Simulation summary

With HSE06-D3(BJ)//r2SCAN+rVV10, we obtain for the reaction GeH3* → GeH2* + H* (decomposition of an adsorbed fragment; the group's H moves to a surface Ge atom that is three or more bonds from its site) at the two atoms of one dimer (Ge-GeH3 and Ge-H) on otherwise clean Ge (001)-2×1 surface with −1.5% in-plane lattice strain (2.48 nm² cell) (remark: not checked against measurements) a reaction energy of 0.60 eV and a reaction energy (to the product, at the best site found) of -0.39 eV.
Calculations on wurtzite CdSe (P63mc) with I on 1.39% of the Se sites (2.4×10²⁰ cm⁻³) (periodic array of neutral dopants, at the undoped r2SCAN+rVV10 lattice, no spin-orbit coupling) with TASK on r2SCAN geometries (remark: the same calculation in HSE06 missed its lab check) yield a Fermi level above the valence band edge of 2.753 eV, a rise of the absorption edge of 0.763 eV, an optical effective mass of the electrons of 0.276 m_e and a unscreened plasma energy of 1.11 eV.
With HSE06, we obtain for chlorine substituting for antimony in ordered Ga0.5Al0.5Sb (space group #115) (an ordered alloy) (remark: a charge may not be stable; a further charge may be stable) a lowest stable charge of -1 e.
Calculations on P on N's site in beta-Si3N4 (space group P63/m) (6h N site, charge -2, P relaxed off the site, no free-carrier scattering, 1e20 defects/cm³, averaged over directions) with PBEsol (partly with r2SCAN force constants) + T-matrix and Boltzmann transport (remark: the same calculation in r2SCAN missed its lab check on dopants that give free carriers; the defect's scattering is probably a little low; this method makes the pure crystal's conductivity far too high) yield an added thermal resistivity at 300 K of 8.8 m K/kW.
With rev-vdW-DF2, we obtain for OH on the (111) surface of iridium precovered with 3.9 CO species per nm² (1.03 nm² cell) a net Bader charge on the adsorbate of -0.40 e, a work function change on adsorption of -0.09 eV and a highest harmonic wavenumber of the adsorbate of 3526 cm-1.
Calculations on the intermediate in the aqueous cleavage of the Ge-F bond of Ge(OH)3-F by F⁻ (3 further explicit waters, etchant at 1 mol/L, associative path; at this point: adduct) with B3LYP-D4/C-PCM yield a Ge-F distance (bond to the leaving group) of 1.854 Å.
With HSE06, we obtain for an N dangling bond (backed by two Si) with added H near the interface of SiO2 on Si3N4 (model 2) (5.1 Å into the amorphous Si3N4 from interface 1) (remark: one site in one model) a net spin moment (charge state 0) of 0.00 μB.
Calculations on a slab model of the monoclinic Hf0.5Zr0.5O2 (-111) surface (P21/c, free-standing, 6 cation layers) (Hf and Zr in alternate planes, bare, doped with 2 Ga for Hf and 1 O vacancy per 44 Å² cell, dopants in the middle layers) with PBEsol on r2SCAN+rVV10 geometries (remark: not checked against measurements) yield a solution energy (taking up β-Ga2O3 and giving off monoclinic HfO2) of 1.217 eV per Ga and a magnitude of the change on doping in the vacuum-level step of 0.12 eV.
With HSE06, we obtain for an oxygen–oxygen defect pair (O_i–O_i) in hafnium dioxide (HfO2) (space group #29) (charge -1, spin 1/2, about C1 symmetry, nucleus: Hf with 8 O at 2.03 to 2.29 Å, 4.29 Å from the atom with the most spin) (remark: this charge is never the stable one; the electron may be partly the host's own; the isotropic part lacks core polarization) an isotropic ¹⁷⁷Hf hyperfine coupling a of 8.71 MHz and an axial ¹⁷⁷Hf hyperfine coupling b (A∥ = a + 2b) of 3.86 MHz.
With r2SCAN on HSE06 geometries, we obtain for a gallium–chlorine defect pair (Ga_Al–Cl_O) in α-aluminium oxide (charge +2, spin 1/2, about C1 symmetry, nucleus: Al with 6 O at 1.83 to 1.98 Å, 1.94 Å from the atom with the most spin) (remark: the isotropic part lacks core polarization) an isotropic ²⁷Al hyperfine coupling a of -13.0 MHz and an axial ²⁷Al hyperfine coupling b (A∥ = a + 2b) of 0.67 MHz.
With LAK ΔSCF on r2SCAN geometries, we obtain for an O atom (neighbours Zn at 1.89 Å (which has 4 O), Zn at 1.92 Å (4 O), Zn at 2.04 Å (3 O), Zn at 2.10 Å (4 O); 2.46 Å from the defect) at an O vacancy holding one H (charge -1; as H on metal; the missing O was bonded to 4 Zn; nearest metals Zn at 1.6 Å, Zn at 1.6 Å, Zn at 1.8 Å, Zn at 2.1 Å and Zn at 3.3 Å) in amorphous In-Zn oxide (In:Zn = 1:2) (remark: not checked against measurements; a learned potential made the glass; it may ionize in a larger cell; metals trap two of the electrons, and in HSE06 such forms are almost never as stable as charge +1; without the cell's charged background, about 0.2 eV higher per unit of positive charge) a core-level O 1s binding-energy shift (relative to its element's mean in the defect-free film) of -0.14 eV.
With ωB97X-D3(BJ), we obtain for gaseous SbCl2(NEtMe)⁻ (doublet, anion of: dichloro(ethylmethylamido)antimony) a zero-point energy of 3.043 eV.